First-principles data

## hydroxylated α-Al2O3 (0001) facet with bridge-bonded OH at a surface concentration of 15.3/nm², intact adsorbed Sn(OMe)4, surface concentration Γ = 0.73 nm⁻²
r²SCAN on r²SCAN+rVV10 geometries results
shift of the vacuum level by the adsorbate (relative to the adsorbate-free surface): 0.20 eV